compound & space group & case & functional & result \\
\hline
TcIr2 & Cmcm, No. 63 & wavelength: 633, thickness: 10 & DFT (r2SCAN) & lowest plasma energy ħω_p over all polarisations 4.33 eV; ratio of the second-largest to the largest principal plasma energy 0.88; optical reflectance for 633 nm light 62 %; quasi-static Q_LSPR (−ε1/ε2) at 633 nm 0.00; CIELAB lightness 84; a* value -1 \\
PdBeSi & F-43m, No. 216 & wavelength: 532, thickness: 10 & DFT-PBEsol & lowest plasma energy ħω_p over all polarisations 8.70 eV; ratio of the second-largest to the largest principal plasma energy 1; transparency bandwidth above the lowest plasmon energy 0.00 eV; optical reflectance for 532 nm light 87 %; quasi-static Q_LSPR (−ε1/ε2) at 532 nm 4.23; CIELAB lightness 95 \\
Sr4NiPd & Pmc21 & wavelength: 633, thickness: 10 & DFT-PBEsol & lowest plasma energy ħω_p over all polarisations 1.77 eV; ratio of the second-largest to the largest principal plasma energy 0.89; optical reflectance for 633 nm light 58 %; quasi-static Q_LSPR (−ε1/ε2) at 633 nm 0.57; CIELAB lightness 78; a* value 1 \\
Mg3Pd3InSb2 & P3m1, No. 156 & - & DFT (r2SCAN) & lowest plasma energy ħω_p over all polarisations 2.94 eV; flat-surface solar absorptance 32 %; quasi-static Q_LSPR (−ε1/ε2) at 633 nm 2.00; optical reflectance for 633 nm light 77 %; daylight transmittance at a film thickness of 10 nm 65 %; variation of reflectance R with polarisation at 633 nm 3 points \\
LiZr2N2Br2 & R-3m, No. 166 & - & DFT (r2SCAN) & lowest plasma energy ħω_p over all polarisations 0.54 eV; flat-surface solar absorptance 68 %; quasi-static Q_LSPR (−ε1/ε2) at 633 nm 0.00; optical reflectance for 633 nm light 11 %; daylight transmittance at a film thickness of 10 nm 83 % \\
MgMoPt & F-43m, No. 216 & wavelength: 633, thickness: 10 & DFT-PBE & lowest plasma energy ħω_p over all polarisations 3.49 eV; optical reflectance for 633 nm light 70 %; quasi-static Q_LSPR (−ε1/ε2) at 633 nm 0.53; CIELAB lightness 87; a* value -4; yellowness (b*) 18 \\
NaSr3F6 & R-3m & - & DFT (r2SCAN) & lowest plasma energy ħω_p over all polarisations 0.02 eV; flat-surface solar absorptance 67 % \\
CsCl-type MgTl & - & - & r2SCAN+rVV10 & lowest plasma energy ħω_p over all polarisations 9.56 eV; flat-surface solar absorptance 14 %; quasi-static Q_LSPR (−ε1/ε2) at 532 nm 0.00; optical reflectance for 532 nm light 32 %; daylight transmittance at a film thickness of 10 nm 52 %; variation of reflectance R with polarisation at 532 nm 0 points \\
Y2CuO2 & I4/mmm, No. 139 & wavelength: 555, thickness: 200 & DFT-PBEsol & lowest plasma energy ħω_p over all polarisations 0.68 eV; ratio of the second-largest to the largest principal plasma energy 1; transparency bandwidth above the lowest plasmon energy 0.00 eV; optical reflectance for 555 nm light 29 %; quasi-static Q_LSPR (−ε1/ε2) at 555 nm 0.00; CIELAB lightness 59 \\
Th2Pb & I4/mcm, No. 140 & wavelength: 633, thickness: 10 & DFT (r2SCAN) & lowest plasma energy ħω_p over all polarisations 3.05 eV; ratio of the second-largest to the largest principal plasma energy 0.68; optical reflectance for 633 nm light 59 %; quasi-static Q_LSPR (−ε1/ε2) at 633 nm 0.05; CIELAB lightness 82; a* value -2 \\
cubic ReO3 & Pm-3m, No. 221 & wavelength: 633, thickness: 10 & DFT (r2SCAN) & lowest plasma energy ħω_p over all polarisations 5.88 eV; transparency bandwidth above the lowest plasmon energy 0.68 eV; optical reflectance for 633 nm light 88 %; quasi-static Q_LSPR (−ε1/ε2) at 633 nm 6.42; CIELAB lightness 77; a* value 31 \\
Sr2TaReO6 & Fm-3m, No. 225 & wavelength: 633, thickness: 10 & DFT-PBEsol & lowest plasma energy ħω_p over all polarisations 3.91 eV; transparency bandwidth above the lowest plasmon energy 0.21 eV; optical reflectance for 633 nm light 55 %; quasi-static Q_LSPR (−ε1/ε2) at 633 nm 0.39; CIELAB lightness 76; a* value -10 \\
ZrSF & Pmmn, No. 59 & - & r2SCAN+rVV10 & lowest plasma energy ħω_p over all polarisations 0.26 eV; flat-surface solar absorptance 60 %; quasi-static Q_LSPR (−ε1/ε2) at 633 nm 0.00; optical reflectance for 633 nm light 42 % \\
TlTe2 & P-3m1 & wavelength: 532, thickness: 10 & DFT-PBEsol & lowest plasma energy ħω_p over all polarisations 7.46 eV; optical reflectance for 532 nm light 91 %; quasi-static Q_LSPR (−ε1/ε2) at 532 nm 4.85; CIELAB lightness 96; a* value -2; yellowness (b*) 5 \\
Hg2ZrCl5 & I4/m, No. 87 & - & r2SCAN+D4 & lowest plasma energy ħω_p over all polarisations 0.16 eV; quasi-static Q_LSPR (−ε1/ε2) at 633 nm 0.00; optical reflectance for 633 nm light 14 %; flat-surface solar absorptance 76 % \\
Li4Al4Si3 & Immm, No. 71 & wavelength: 300, thickness: 10 & DFT-PBEsol & lowest plasma energy ħω_p over all polarisations 3.86 eV; optical reflectance for 300 nm light 75 %; quasi-static Q_LSPR (−ε1/ε2) at 300 nm 1.40; CIELAB lightness 84; a* value 0.00; yellowness (b*) -1 \\